TPSS predicts that orthorhombic tridymite (silica) (C2221, No. 20) has an effective mass of electrons of 0.56 m_0. When SiO2 (amorphous) is measured, the electron mass is 0.5 m_e (film, tunnelling effective mass, thermally grown thin oxide, Fowler-Nordheim tunnelling).
PBEsol predicts that Cs2PdF6 (Fm-3m, No. 225) has an effective mass of electrons of 3.13 m_0.
WC predicts that MgMoN2 (P63mc) (remark: doubtful: the gap is so narrow that the bands may be inverted) has an effective mass of electrons of 0.54 m_0.
r²SCAN predicts that Ca3Y2MoO9 (P-3m1) (remark: doubtful) has an effective mass of electrons of 0.93 m_0.
LDA gives Ba3MgTa2S9 (P-3m1, No. 164) (remark: doubtful: the gap is so narrow that the bands may be inverted) an effective mass of electrons of 0.24 m_0.
r²SCAN predicts that Sc2TaNbO8 (Pnc2, No. 30) (under an applied pressure of 8 GPa) has an effective mass of electrons of 1.85 m_0.
PBEsol predicts that Cd3WN4 (I-42m, No. 121) has an effective mass of electrons of 0.71 m_0.
r²SCAN predicts that ScBi2O4Cl (P4/mmm) has an effective mass of electrons of 0.28 m_0.
PBEsol predicts that Cd2HfTiO6 (R3) has an effective mass of electrons of 0.75 m_0.
SCAN+rVV10 gives Li2HgGeS2Se2 (Fmm2) (+2% biaxial strain in the (001) plane, other dimensions held) an effective mass of electrons of 0.18 m_0.
mBEEF predicts that CsNaPo (P4/nmm, No. 129) has an effective mass of electrons of 0.22 m_0.
PBEsol gives TlLiHgTe2 (I-4m2, No. 119) an effective mass of electrons of 0.44 m_0.
LDA predicts that Cd2BiPS6 (Cmc21, No. 36) has an effective mass of electrons of 0.58 m_0.
PBEsol predicts that Be2Zn3S4Te (R3m, No. 160) has an effective mass of electrons of 0.21 m_0.
LDA predicts that TlInB2O6 (R-3, No. 148) ((11-20) in-plane biaxial strain of -2%) has an effective mass of electrons of 0.48 m_0.
PBEsol predicts that NaMnPO5 (P-1) (remark: doubtful) has an effective mass of electrons of 2.19 m_0.
HSE06 gives ilmenite-type zinc metastannate (R-3, No. 148) (under uniaxial strain of -3% in the [0001] direction, other dimensions fixed) an effective mass of electrons of 0.24 m_0.
BLYP gives Al4AsSb3 (R3m) an effective mass of electrons of 0.07 m_0.
HSE06+D3 predicts that krypton (Fm-3m, No. 225) (under an applied pressure of 4 GPa) has an effective mass of electrons of 0.38 m_0. In experiments on Kr (solid, Fm-3m) at ambient pressure, the electron mass is 0.5 m_e (from Wannier series of methyl iodide impurity, impurity absorption spectra).
PBEsol gives NaGaS2 (I-42d, No. 122) an effective mass of electrons of 0.27 m_0.
rev-vdW-DF2 predicts that Li3AgI4 (Amm2, No. 38) has an effective mass of electrons of 0.28 m_0.
TPSS predicts that Mg2Zn2SiGeO8 (Cm, No. 8) has an effective mass of electrons of 0.33 m_0.
TASK predicts that AgLuTe2 (R-3m, No. 166) has an effective mass of electrons of 0.32 m_0.
r²SCAN predicts that RbAgSiF6 (P312, No. 149) has an effective mass of electrons of 0.69 m_0.
r2SCAN+SOC predicts that LuAgMo2O8 (P-3m1, No. 164) (under an applied pressure of 20 GPa) has an effective mass of electrons of 1.40 m_0.
HSE06 predicts that NaLaIn2I6 (R3, No. 146) (under uniaxial strain of -4.5% in the [0001] direction, other dimensions fixed) (remark: doubtful: two programs disagree under PBEsol) has an effective mass of electrons of 1.49 m_0.
r²SCAN gives aluminum tetraoxycarbide (Cmc21, No. 36) (under uniaxial strain of +1.5% in the [001] direction) an effective mass of electrons of 0.39 m_0.
SCAN gives ordered MgSe0.125Te0.875 (Pmm2, No. 25) (under uniaxial strain of +4.5% in the [010] direction, other dimensions fixed) an effective mass of electrons of 0.21 m_0.
r2SCAN+D3(BJ) predicts that tetracyanoethylene (P21/c, No. 14) ((010) in-plane biaxial strain of +1.6%) has an effective mass of electrons of 1.43 m_0.
LDA predicts that MgCu2SiS2Se2 (C2, No. 5) has an effective mass of electrons of 0.18 m_0.
PBEsol gives Sr4OSe3 (P4/mmm) an effective mass of electrons of 0.42 m_0.
HSE06 predicts that Na2SiAsP (Ima2, No. 46) has an effective mass of electrons of 0.60 m_0.